With LDA, we obtain for tetragonal TiTaRu$_2$(110) surface (P4/mmm) (4.3 Å thick film) (remark: doubtful) a density of states within about 0.2 eV of the Fermi energy of 0.809 states/eV per atom. Calculations on hexagonal BaAlSi(11-20) surface (P-6m2) (4.3 Å thick film) with PBEsol (remark: doubtful) yield a density of states within about 0.2 eV of the Fermi energy of 1.199 states/eV per atom. With r2SCAN, we obtain for orthorhombic MoWSi$_4$(100) surface (Cmmm) (4.5 Å thick film) a density of states within about 0.2 eV of the Fermi energy of 0.603 states/eV per atom. With PBEsol, we obtain for orthorhombic FePtNi$_2$(110) surface (Pmmm) (8.4 Å thick film) a density of states within about 0.2 eV of the Fermi energy of 1.083 states/eV per atom, a degree of spin polarisation around E$_F$ of -61.40 % and a maximum site-projected spin moment of 2.957 μB. With PBE, we obtain for the (110) surface of ZrTiN2 (P4/mmm) (8.8 Å film) a density of states within about 0.2 eV of the Fermi energy of 0.491 states/eV per atom. With PBE, we obtain for the (010) surface of Pt3Se4Te2 (C2/m) (7.7 Å film) a density of states within about 0.2 eV of the Fermi energy of 0.505 states/eV per atom. With PBE+rVV10L, we obtain for a two-dimensional (2D) nanosheet of trigonal NbSeTe (P-3m1) (3 ML) a density of states within about 0.2 eV of the Fermi energy of 1.006 states/eV per atom. With PBEsol, we obtain for monoclinic Ge$_7$C(010) surface (Cm) (5.7 Å thick film) a density of states within about 0.2 eV of the Fermi energy of 0.291 states/eV per atom. With PBE, we obtain for trigonal SiNb$_2$N$_3$ (P-3m1) a density of states within about 0.2 eV of the Fermi energy of 0.430 states/eV per atom. With PBEsol, we obtain for trigonal TiSnSe(11-20) surface (P3m1) (8.4 Å thick film) a density of states within about 0.2 eV of the Fermi energy of 0.839 states/eV per atom. Calculations on tetragonal KMnP(100) surface (P4/nmm) (3.8 Å thick film) with PBE (remark: not the ground state) yield a density of states within about 0.2 eV of the Fermi energy of 0.561 states/eV per atom, a degree of spin polarisation around E$_F$ of -25.08 % and a maximum site-projected spin moment of 2.924 μB. With PBEsol, we obtain for orthorhombic Nb$_2$AsP(010) surface (Imm2) (6.9 Å thick film) a density of states within about 0.2 eV of the Fermi energy of 0.591 states/eV per atom. Calculations on a two-dimensional (2D) nanosheet of trigonal TiSTe (P3m1) (2 ML) with LDA yield a density of states within about 0.2 eV of the Fermi energy of 0.458 states/eV per atom. Calculations on the (111) surface of W (Im-3m) (5.5 Å film) with PBEsol yield a density of states within about 0.2 eV of the Fermi energy of 0.823 states/eV per atom. With r2SCAN, we obtain for a (110) thin film of Au (gold) (with a thickness of about 13 Å) a density of states within about 0.2 eV of the Fermi energy of 0.276 states/eV per atom. With r2SCAN, we obtain for rhombohedral Ti$_3$Nb$_3$Bi$_2$ (R32) a density of states within about 0.2 eV of the Fermi energy of 1.219 states/eV per atom. Calculations on a (100) thin film of CoCu$_4$ (~7 Å slab cut parallel to {211} of the cubic parent structure, with Ag occupying the outermost Cu sites) with r2SCAN yield a density of states within about 0.2 eV of the Fermi energy of 0.436 states/eV per atom, a degree of spin polarisation around E$_F$ of -26.24 % and a maximum site-projected spin moment of 1.934 μB. Calculations on a (001) thin film of NiSi (nickel monosilicide) (t ≈ 8 Å, outermost Ni atoms replaced with Pt) with PBEsol yield a density of states within about 0.2 eV of the Fermi energy of 0.369 states/eV per atom. With r2SCAN, we obtain for tetragonal caesium superoxide (I4/mmm) a density of states within about 0.2 eV of the Fermi energy of 2.135 states/eV per atom and an average v$_F$ of 0.945 10⁵ m/s. With PBEsol, we obtain for rhombohedral Cu$_5$Zn$_2$ (R-3m) a density of states within about 0.2 eV of the Fermi energy of 0.283 states/eV per atom. Calculations on orthorhombic Li$_2$Ga(010) surface (Cmcm) (4.7 Å thick film) with PBEsol+D3(BJ) yield a density of states within about 0.2 eV of the Fermi energy of 0.662 states/eV per atom. With PBE+D3(BJ), we obtain for a two-dimensional (2D) nanosheet of trigonal LiTa$_2$S$_4$ (P-3m1) (2 ML) a density of states within about 0.2 eV of the Fermi energy of 0.372 states/eV per atom. Calculations on rutile chromium(IV) oxide(100) surface (P4$_2$/mnm) (8.9 Å thick film) with PBE yield a density of states within about 0.2 eV of the Fermi energy of 0.384 states/eV per atom, a degree of spin polarisation around E$_F$ of 100 % and a maximum site-projected spin moment of 2.250 μB. With PBEsol, we obtain for monoclinic Sn$_2$Ge$_3$ (C2/m) (remark: doubtful) a density of states within about 0.2 eV of the Fermi energy of 0.075 states/eV per atom.